Computed values

PET-MAD-S 1.6+D3(BJ) (machine-learned potential) gives ZnHgCd2S4 [P3m1] a lowest q = 0 optical phonon frequency ν_opt (minus sign if imaginary) of 22.75 cm-1, a directionally averaged lattice thermal conductivity κ_L at 300 K of 1.540 W/(m K), a lattice thermal conductivity perpendicular to the c axis at 300 K of 1.942 W/(m K), a c-axis lattice thermal conductivity at 300 K of 0.736 W/(m K) and an isotopically pure lattice thermal conductivity κ_pure at 300 K, averaged over x, y and z of 1.564 W/(m K).
PBEsol predicts that HgCdMg2Te4 [P3m1] (under biaxial strain of +1% in the (0001) plane) has a lowest q = 0 optical phonon frequency ν_opt (minus sign if imaginary) of 21.24 cm-1.
r2SCAN gives BiBaO2Br [I4mm] (in the unit cell of BaBiO2I) a lowest q = 0 optical phonon frequency ν_opt (minus sign if imaginary) of 55.63 cm-1, an ε_∞ (isotropic average) of 4.349, an isotropically averaged refractive index n(λ → ∞) of 2.086 and a n_e − n_o of -0.260.
r2SCAN gives InPd7 [I4/mmm] a lowest q = 0 optical phonon frequency ν_opt (minus sign if imaginary) of 94.38 cm-1.